Simulation summary

Compound  Space group  Theory  Result  experimental value
MgNiMoO9P2  Pnma, orthorhombic  hybrid DFT (HSE06)  theoretical least direct gap 2.07 eV  -
In2Ir4Mg2B  I4/mmm, tetragonal  DFT (r2SCAN)  states at Fermi level with spin-orbit coupling 0.24 per eV per atom  -
AuSr2N  Cmcm, orthorhombic  DFT (r2SCAN)  elastic constant (C44) 24.6 GPa; elastic constant (C55) 22.2 GPa; elastic constant (C66) 18.1 GPa  -
Ni4AgSe8  F-43m, cubic  DFT (r2SCAN)  mean Bader basin volume (Ag) 21.8 Å³; mean Bader basin volume (Ni) 10.6 Å³; mean Bader basin volume (Se) 24.9 Å³  -
C13H11NO5  P-1, triclinic  r2SCAN+rVV10  bulk over shear modulus 2.78; longitudinal sound speed 3.90 km/s; transverse sound speed 1.92 km/s; mean sound speed 2.16 km/s; Debye temperature 304 K; minimum lattice thermal conductivity 0.97 W/(m K)  -
Mg2CdS3  Fdd2  DFT (r2SCAN)  mean Bader charge (Mg) 1.68 e; mean Bader charge (Cd) 0.93 e; mean Bader charge (S) -1.43 e  -
Sr2Pd4Zn3Ga  P-4m2  DFT (r2SCAN)  width of hyperbolic range 0.00 eV; mean interband ε2 from 800 to 2500 nm 43  -
RuPdF6  P-31c, trigonal  DFT (r2SCAN)  bulk modulus 48 GPa  -
UCsO3Cl  P2_1/m, monoclinic  r2SCAN shifted to the HSE06 gap + SOC  refractive index at long wavelengths 1.81; electronic permittivity 3.26; refractive index at 589 nm 1.85; birefringence at long wavelengths 0.081; birefringence at 589 nm 0.099; Abbe number 21  -
SnGaCsS4  P2_1/m, monoclinic  r2SCAN+rVV10  theoretical least direct gap with spin-orbit coupling 2.24 eV  SnGaCsS4 (β, cubic, Pa-3): band gap = 3.0 eV
C11H12N4O8Zn2  P-1, triclinic  r2SCAN+rVV10  elastic constant (C11) 35.6 GPa; elastic constant (C12) 23.9 GPa; elastic constant (C13) 20.8 GPa; elastic constant (C22) 85.2 GPa; elastic constant (C23) 25.0 GPa; elastic constant (C33) 31.3 GPa  -
Ru3Hf2Sc  P4/mmm, tetragonal  DFT (r2SCAN)  nearest neighbours (Hf–Ru) 2.75 Å; nearest neighbours (Sc–Ru) 2.81 Å  -